Calculated properties

| formula | symmetry | theory | result |
|---|---|---|---|
| Sc2Mn2Ge2C | No. 139 | DFT (r2SCAN) | field gradient Vzz (Sc) -3.69 ×10²¹ V/m²; field gradient's asymmetry (Sc) 0.07; quadrupole coupling size (Sc) 19.6 MHz; highest NQR line (Sc) 4.20 MHz; field gradient Vzz (Mn) -9.96 ×10²¹ V/m²; field gradient's asymmetry (Mn) 0.09 |
| GdTcSi | P4/nmm | DFT (r2SCAN) | field gradient Vzz (Gd) -6.84 ×10²¹ V/m²; field gradient's asymmetry (Gd) 0.00; quadrupole coupling size (Gd) 210 MHz; highest NQR line (Gd) 105 MHz; field gradient Vzz (Tc) 14.4 ×10²¹ V/m²; field gradient's asymmetry (Tc) 0.00 |
| BaInGa2Sn | No. 44 | DFT (r2SCAN) | field gradient Vzz (Ba) 2.07 ×10²¹ V/m²; field gradient's asymmetry (Ba) 0.30; quadrupole coupling size (Ba) 11.8 MHz; highest NQR line (Ba) 6.00 MHz; field gradient Vzz (In) 6.49 ×10²¹ V/m²; field gradient's asymmetry (In) 0.64 |
| Ti8Ge2Sb | No. 12 | DFT (r2SCAN) | field gradient Vzz (Ge) 4.98 ×10²¹ V/m²; field gradient's asymmetry (Ge) 0.38; quadrupole coupling size (Ge) 23.6 MHz; highest NQR line (Ge) 3.89 MHz; field gradient Vzz (Sb) -7.21 ×10²¹ V/m²; field gradient's asymmetry (Sb) 0.26 |
| Li2CdGeO4 | Pmn21 | DFT (r2SCAN) | field gradient Vzz (Ge) 0.95 ×10²¹ V/m²; field gradient's asymmetry (Ge) 0.78; quadrupole coupling size (Ge) 4.52 MHz; highest NQR line (Ge) 0.715 MHz |
| CaIr4Sn6 | No. 121 | DFT (r2SCAN) | field gradient Vzz (Ca) 4.03 ×10²¹ V/m²; field gradient's asymmetry (Ca) 0.00; quadrupole coupling size (Ca) 3.98 MHz; highest NQR line (Ca) 0.853 MHz |
| ScNi6P4 | P-6m2 | DFT (r2SCAN) | field gradient Vzz (Sc) -1.83 ×10²¹ V/m²; field gradient's asymmetry (Sc) 0.00; quadrupole coupling size (Sc) 9.71 MHz; highest NQR line (Sc) 2.08 MHz |
| Cd(BF4)Br | No. 12 | r2SCAN+rVV10 | field gradient Vzz (Br) -25.0 ×10²¹ V/m²; field gradient's asymmetry (Br) 0.75; quadrupole coupling size (Br) 186 MHz; highest NQR line (Br) 102 MHz |
| Sr3Rh4Zn4 | No. 217 | DFT (r2SCAN) | field gradient Vzz (Sr) -7.92 ×10²¹ V/m²; field gradient's asymmetry (Sr) 0.00; quadrupole coupling size (Sr) 58.4 MHz; highest NQR line (Sr) 9.73 MHz; field gradient Vzz (Rh) -7.30 ×10²¹ V/m²; field gradient's asymmetry (Rh) 0.00 |
| EuMnH5 | No. 62 | DFT (r2SCAN) | field gradient Vzz (Eu) 4.82 ×10²¹ V/m²; field gradient's asymmetry (Eu) 0.29; quadrupole coupling size (Eu) 105 MHz; highest NQR line (Eu) 31.1 MHz; field gradient Vzz (Mn) 5.59 ×10²¹ V/m²; field gradient's asymmetry (Mn) 0.16 |
| NaSc4F12 | I4/mmm | DFT (r2SCAN) | field gradient Vzz (Na) -0.28 ×10²¹ V/m²; field gradient's asymmetry (Na) 0.00; quadrupole coupling size (Na) 0.712 MHz; highest NQR line (Na) 0.356 MHz; field gradient Vzz (Sc) -1.38 ×10²¹ V/m²; field gradient's asymmetry (Sc) 0.09 |
| Cs2AuF | Pnma | r2SCAN+rVV10 | field gradient Vzz (F) -0.39 ×10²¹ V/m²; field gradient's asymmetry (F) 0.67 |
| Hf3Rh4Ge2Si2 | No. 71 | DFT (r2SCAN) | field gradient Vzz (Si) 1.65 ×10²¹ V/m²; field gradient's asymmetry (Si) 0.78 |
| HfFeIn5 | No. 123 | DFT (r2SCAN) | field gradient Vzz (Hf) -4.97 ×10²¹ V/m²; field gradient's asymmetry (Hf) 0.00; quadrupole coupling size (Hf) 405 MHz; highest NQR line (Hf) 86.8 MHz; field gradient Vzz (Fe) 1.35 ×10²¹ V/m²; field gradient's asymmetry (Fe) 0.00 |
| Ba3AgAu | No. 62 | DFT (r2SCAN) | field gradient Vzz (Ag) -4.12 ×10²¹ V/m²; field gradient's asymmetry (Ag) 0.10 |
| Sc2Pd5Zn | No. 55 | DFT (r2SCAN) | field gradient Vzz (Sc) -0.42 ×10²¹ V/m²; field gradient's asymmetry (Sc) 0.52; quadrupole coupling size (Sc) 2.24 MHz; highest NQR line (Sc) 0.467 MHz; field gradient Vzz (Zn) 2.52 ×10²¹ V/m²; field gradient's asymmetry (Zn) 0.05 |
| Sc3AgN | I4/mcm | DFT (r2SCAN) | field gradient Vzz (Ag) -1.27 ×10²¹ V/m²; field gradient's asymmetry (Ag) 0.00; field gradient Vzz (N) 0.09 ×10²¹ V/m²; field gradient's asymmetry (N) 0.00; quadrupole coupling size (N) 0.046 MHz; highest NQR line (N) 0.034 MHz |
| Y2AlGe | No. 38 | DFT (r2SCAN) | field gradient Vzz (Al) 1.56 ×10²¹ V/m²; field gradient's asymmetry (Al) 0.62; quadrupole coupling size (Al) 5.54 MHz; highest NQR line (Al) 1.56 MHz; field gradient Vzz (Ge) -3.27 ×10²¹ V/m²; field gradient's asymmetry (Ge) 0.19 |
| C17H13Cl2NO4 | No. 2 | r2SCAN+rVV10 | field gradient Vzz (N) -8.34 ×10²¹ V/m²; field gradient's asymmetry (N) 0.25; quadrupole coupling size (N) 4.12 MHz; highest NQR line (N) 3.35 MHz |
| YMgNi2In4 | Amm2 | DFT (r2SCAN) | field gradient Vzz (Y) 7.09 ×10²¹ V/m²; field gradient's asymmetry (Y) 0.77; field gradient Vzz (Mg) -1.05 ×10²¹ V/m²; field gradient's asymmetry (Mg) 0.52; quadrupole coupling size (Mg) 5.05 MHz; highest NQR line (Mg) 1.45 MHz |
| Gd2Sc2BI5 | No. 12 | r2SCAN+rVV10 | field gradient Vzz (Gd) 11.4 ×10²¹ V/m²; field gradient's asymmetry (Gd) 0.63; quadrupole coupling size (Gd) 350 MHz; highest NQR line (Gd) 186 MHz; field gradient Vzz (Sc) -2.77 ×10²¹ V/m²; field gradient's asymmetry (Sc) 0.51 |
| Ca3Al2Ge3 | No. 63 | DFT (r2SCAN) | field gradient Vzz (Al) -0.78 ×10²¹ V/m²; field gradient's asymmetry (Al) 0.82; quadrupole coupling size (Al) 2.78 MHz; highest NQR line (Al) 0.757 MHz |
| C8H11CdN9O10 | No. 2 | r2SCAN+rVV10 | field gradient Vzz (Cd) -7.20 ×10²¹ V/m²; field gradient's asymmetry (Cd) 0.16 |
| LaPdSbO6 | No. 149 | DFT (r2SCAN) | field gradient Vzz (La) -12.6 ×10²¹ V/m²; field gradient's asymmetry (La) 0.00; quadrupole coupling size (La) 62.9 MHz; highest NQR line (La) 13.5 MHz; field gradient Vzz (Sb) 4.80 ×10²¹ V/m²; field gradient's asymmetry (Sb) 0.00 |
| Sc4SnC2S | No. 187 | DFT (r2SCAN) | field gradient Vzz (Sn) -38.2 ×10²¹ V/m²; field gradient's asymmetry (Sn) 0.00; field gradient Vzz (C) 0.41 ×10²¹ V/m²; field gradient's asymmetry (C) 0.00; field gradient Vzz (S) 2.30 ×10²¹ V/m²; field gradient's asymmetry (S) 0.00 |
| lanthanum fluoride selenide (LaSeF) | No. 187 | DFT (r2SCAN) | field gradient Vzz (La) 11.8 ×10²¹ V/m²; field gradient's asymmetry (La) 0.00; quadrupole coupling size (La) 58.6 MHz; highest NQR line (La) 12.6 MHz; field gradient Vzz (Se) 3.26 ×10²¹ V/m²; field gradient's asymmetry (Se) 0.00 |
| Sc2Pt2Al | No. 15 | DFT (r2SCAN) | field gradient Vzz (Sc) 2.15 ×10²¹ V/m²; field gradient's asymmetry (Sc) 0.92; quadrupole coupling size (Sc) 11.4 MHz; highest NQR line (Sc) 2.23 MHz; field gradient Vzz (Al) -2.26 ×10²¹ V/m²; field gradient's asymmetry (Al) 0.36 |
| CrTeSe | P3m1 | r2SCAN+rVV10 | field gradient Vzz (Se) -1.73 ×10²¹ V/m²; field gradient's asymmetry (Se) 0.00 |
| Na2ThTe3 | No. 12 | r2SCAN+rVV10 | field gradient Vzz (Th) 1.49 ×10²¹ V/m²; field gradient's asymmetry (Th) 0.71; quadrupole coupling size (Th) 112 MHz; highest NQR line (Th) 31.1 MHz |
| ScPd5Zn2 | No. 139 | DFT (r2SCAN) | field gradient Vzz (Sc) -0.68 ×10²¹ V/m²; field gradient's asymmetry (Sc) 0.00; quadrupole coupling size (Sc) 3.60 MHz; highest NQR line (Sc) 0.772 MHz; field gradient Vzz (Zn) -2.05 ×10²¹ V/m²; field gradient's asymmetry (Zn) 0.00 |
| Ti6Nb2Mo | No. 164 | DFT (r2SCAN) | field gradient Vzz (Nb) -4.18 ×10²¹ V/m²; field gradient's asymmetry (Nb) 0.00; quadrupole coupling size (Nb) 32.3 MHz; highest NQR line (Nb) 5.39 MHz; field gradient Vzz (Mo) -0.05 ×10²¹ V/m²; field gradient's asymmetry (Mo) 0.00 |
| RbAgPuBr6 | No. 163 | r2SCAN+U | field gradient Vzz (Rb) -1.90 ×10²¹ V/m²; field gradient's asymmetry (Rb) 0.17; quadrupole coupling size (Rb) 6.13 MHz; highest NQR line (Rb) 3.08 MHz; field gradient Vzz (Ag) 0.93 ×10²¹ V/m²; field gradient's asymmetry (Ag) 0.57 |